Compound; System; Method; Remark; ΔEr averaged over coverage from 0 to this value [eV]
I-adsorbed Ru(0001) (θ = 1.3 I/nm², initially adsorbate-free surface); reaction 1/2 I2(g) → I(surface), lateral cell area of 0.76 nm²; RPBE//r2SCAN+rVV10; r2SCAN+rVV10 missed its lab check; -1.87